Simulation summary

formula, space group, case, method, remark, result
aluminum nitride, -, "vacancy-H pair (V_Al–H_i), charge 0, spin 1, about Cs symmetry, nucleus: Al with 4 N at 1.84 to 1.92 Å, 4.55 Å from the atom with the most spin", r2SCAN on HSE06 geometries, -, quadrupole coupling eQVzz/h of ²⁷Al -4.91 MHz; net spin on the atom (in its Voronoi cell) 0.002 electrons
gas-phase AlCl(NiPr2) fragmenting into Al(NiPr2) and atomic chlorine, -, -, PBE0-D3(BJ)//ωB97X-D3(BJ), not checked against measurements, bond dissociation energy at 0 K 3.40 eV
a-HfO2 with an OH site density of 6.7 sites/nm², -, "tetrakis(dimethylamido)hafnium adsorbed on a full inhibitor layer of hexanethiol (bound by HexSH + OH* → C6H13S* + H2O; 4.2 per nm²), less one molecule per cell,, 1.19 nm² supercell", r2SCAN+rVV10, one patch of a glass that a learned potential made; the reference layer relaxed to a lower form, shortest distance from the molecule's N to an inhibitor's H 2.56 Å; height of the precursor's Hf above the undisturbed layer's top heavy atom 1.2 Å; net Bader charge of the adsorbed molecule 0.01 e
Ru(0001) (clean surface), -, "reaction Ru(EtCp)2 → C14H17Ru* + H* (by C-H scission; Ru(EtCp)2 = bis(ethylcyclopentadienyl)ruthenium) at a full inhibitor layer of trimethylamine (bound by NMe3 → C3H8N* + ½ H2; 3.2 per nm²), 1.57 nm² supercell", r2SCAN+rVV10, not checked against measurements; an unconfirmed saddle, "transition-state energy (relative to the separated reactants) 0.47 eV; activation barrier (from the adsorbed state) 1.31 eV; shift of the transition-state energy by the inhibitor (inhibited less uninhibited surface, each at its best site) 2.77 eV"
beta-gallium oxide, -, "C on the O site, threefold (two tetrahedral Ga neighbors) O site, neutral, C relaxed off the site, 1e20 defects/cm³, axes b < c < a", r2SCAN + T-matrix and Boltzmann transport, this method missed its lab check, lattice thermal conductivity at 300 K (along a) 13.1 W/(m K); lattice thermal conductivity at 300 K (along b) 20.2 W/(m K); lattice thermal conductivity at 300 K (perpendicular to a and b) 16.6 W/(m K)
orthorhombic disilicon dinitride oxide, Cmc21, Hf on the Si site, G0W0 from r2SCAN + r2SCAN relaxation energies, "spin-orbit coupling matters here, and is left out; less sure for a partly filled d or f shell; the host's gap may be too narrow; not converged with the cell's size; not checked against measurements", transition level above valence band (0/-2) 6.00 eV
trigonal lanthanum aluminum silicide LaAlSi2, P-3m1, r2SCAN-relaxed structure, HSE06, -, mean Fermi velocity 7.64 ×10⁵ m/s
Mo/N-terminated β-Mo2N(001) with an adsorbed layer of CH3, -, surface cell area 1.08 nm², rev-vdW-DF2, the surface itself rearranges, work function (13.0 per nm²) 3.99 eV; mean Bader charge per adsorbate (13.0 per nm²) -0.24 e
adsorbed CH3C(C)CH3 on Mo(110), -, -, rev-vdW-DF2, this method missed its lab check, formation energy (against CH4(g) and H2(g)) 2.27 eV
low-density amorphous InGaZnO4 (4.75 g/cm³), -, "Zn atom (bonded to 4 O; 3.59 Å from the defect) at interstitial H (charge -1; as H on metal; nearest metals In at 1.7 Å, In at 3.0 Å, Ga at 3.2 Å, In at 3.3 Å and Zn at 3.6 Å)", LAK on r2SCAN geometries, such values missed their lab check; a learned potential made the glass; usually not the lowest form at this charge, quadrupole coupling C_Q of ⁶⁷Zn -16.9 MHz
amorphous indium gallium oxide with an atomic In:Ga ratio of 1:1, -, "O atom (bonded to 3 In and 1 Ga; to 3 In without the defect; 3.60 Å from the defect) at an O vacancy (charge 0; the missing O was bonded to 1 In and 2 Ga; nearest metals Ga at 1.6 Å, In at 2.2 Å, Ga at 3.1 Å, Ga at 3.7 Å and In at 3.8 Å)", r2SCAN, not checked against measurements; a learned potential made the glass; with the core hole its sign may differ, initial-state O 1s binding-energy shift (relative to its element's mean in the defect-free film) 0.11 eV; initial-state O 1s binding-energy shift (relative to the same atom without the defect) -0.09 eV
"SiO2(101) (α-cristobalite, single SiOH: 4.9 nm⁻²)", -, "C atom (in a molecule with no bond to the surface; bonded to 3 H and C; one of 3 alike) of intact adsorbed NEt3, coverage 0.61 × 10¹⁴ cm⁻²", PBEsol ΔSCF on r2SCAN+rVV10 geometries, "its lab check passed, but had no case like this", "core-level C 1s binding energy (from the vacuum level of the adsorbate-free surface, calibrated to one measured line) 290.36 eV"
amorphous In-Ga-Zn oxide (In:Ga:Zn = 2:3:1), -, "O atom (neighbours Ga at 1.84 Å (which has 4 O), Ga at 1.90 Å (5 O), Ga at 2.16 Å (4 O), Ga at 2.25 Å (5 O); 2.34 Å from the defect) at an O vacancy (charge +1; the missing O was bonded to 1 In, 2 Ga and 1 Zn; nearest metals Ga at 1.8 Å, Ga at 2.3 Å, In at 2.3 Å, Zn at 2.8 Å and Ga at 3.4 Å)", LAK on r2SCAN geometries, not checked against measurements; a learned potential made the glass; this form is never the stable one in HSE06, isotropic ¹⁷O hyperfine coupling -51.4 MHz; principal ¹⁷O hyperfine value (smallest in size) -41.9 MHz; principal ¹⁷O hyperfine value (middle in size) -42.1 MHz; principal ¹⁷O hyperfine value (largest in size) -70.1 MHz
CH3NC(CH3)NCH2* → CH3CNCH3* + CH2N* on Al-terminated θ-CuAl2(001), -, -, RPBE//rev-vdW-DF2, not checked against measurements, reaction energy (each species adsorbed separately) 0.04 eV
(2×2) phase of fcc-site O on Ir(111) at 1/4 ML coverage, -, "Br atom (bonded to Ir of the surface; one of 2 alike) of reacted Br2 (split into 2 × Br (on Ir)), coverage 0.98 × 10¹⁴ cm⁻²", PBEsol ΔSCF on r2SCAN+rVV10 geometries, not checked against measurements; other products may be lower, "core-level Br 3d5/2 binding-energy shift (relative to Br bonded to Br in gaseous Br2, after adding the adsorbate-free surface's work function) -4.23 eV"
antipolar orthorhombic (Pbca) ZrO2 with Y on 6.25% of the cation sites and compensating vacancies on 1.56% of the O sites, -, "clamped to the polar phase's (001) plane at -1% biaxial strain, in its own lowest orientation, one quasi-random Zr30Y2O63 cell", PBEsol, not checked against measurements, shortest edge of the pseudocubic cell 5.015 Å; middle edge of the pseudocubic cell 5.125 Å; longest edge of the pseudocubic cell 5.213 Å
gas-phase reaction MoO2Et2 → MoO2Et + Et, -, -, PBE0-D3(BJ), -, Mo-C distance to the leaving ligand in the reactant 2.105 Å; total Wiberg-Mayer bond order to the leaving ligand 0.81; relaxed force constant of the bond that breaks 221 N/m; Bader charge on the leaving ligand in the reactant -0.32 e; electronic dissociation energy to unrelaxed fragments 325 kJ/mol
HF + Si(NH2)2(NHSiH3)2 → NH3 + SiF(NH2)(NHSiH3)2 (in water), -, "solutes in molecular (undissociated) form, 1 M in pure water, implicit solvation only", ωB97M-V/C-PCM//B3LYP-D4, checked against only a few measurements, Gibbs energy of reaction at 25 °C -95.4 kJ/mol
Si(100)-(2×1):H with H–Si–Si–H dimers, -, "Mg atom (in C5H5Mg; bonded to 5 C, and to Si of the surface) of the adsorbed product of the step Si-H* + MgCp2 → Si-Mg(C5H5)* + CpH, coverage 0.85 × 10¹⁴ cm⁻²", r2SCAN+rVV10, the product may have lower forms, shortest bond length Mg-C 2.30 Å; longest bond length Mg-C 2.31 Å; bond length Mg-Si (to the surface) 2.55 Å; height above the adsorbate-free surface's top heavy atom 2.4 Å
"bare Mo(110) vs. amorphous Si3N4 (4.3 nm⁻² NH2, 4.3 nm⁻² NH)", -, "initial uptake of tetrakis(dimethylamido)molybdenum after the inhibitor bis(dimethylamino)dimethylsilane (100 Pa; a layer with a one-molecule gap in each cell wherever it stays), p_precursor = 10 Pa", transition-state theory on r2SCAN+rVV10 (no better than guessing on published processes), "this method missed its lab check on sticking probabilities; first steps on ideal surfaces, not a film's selectivity; one patch of a glass that a learned potential made; the reference surface relaxed to a lower form; the slab has a lower form; this approach missed its lab check on selectivity; uptake on Mo(110) is rough", log10 of the uptake rate on Mo(110) over that on Si3N4 (150 °C) 5.5
first intermediate in the aqueous cleavage of the Si-N bond of Si(NHSiH3)(NH2)2-NH2 (a cluster model of silicon nitride) by HF with H3O⁺, -, "3 further explicit waters, etchant at 1 mol/L, its parts already together, associative path; at this point: adduct", B3LYP-D4/C-PCM, -, Si-N distance (bond to the leaving group) 1.698 Å; Si-O distance (new bond) 1.876 Å; angle between the new bond and the bond to the leaving group 90 degrees
cubic copper, Fm-3m, "substitutional-interstitial Mn-C pair (Mn on the Cu site), 4.05 Å pair in a 108-site cell, 1 host atom common to both first shells, C–Cu coordination number 6", r2SCAN, -, shortest C-Cu distance 1.90 Å
cubic gallium arsenide, F-43m, "substitutional As on the Ga site at the (111) intrinsic stacking fault, defect charge 0, its bulk site taken as zero", r2SCAN (VASP), not checked against measurements, "site energy (0.4 Å from the fault's middle towards the cation face, in hexagonal stacking) -0.180 eV; site energy (2.9 Å from the fault's middle towards the anion face, in hexagonal stacking) -0.044 eV; site energy (3.7 Å from the fault's middle towards the cation face, in cubic stacking) -0.111 eV; site energy (10.2 Å from the fault's middle towards the cation face, in cubic stacking) -0.006 eV"
gas-phase dissociative ionization e⁻ + nPrOH → nPr + OH⁺ + 2 e⁻, -, parent molecule: 1-propanol, PBE0-D3(BJ)//ωB97X-D3(BJ), -, thermochemical threshold energy at 0 K 16.80 eV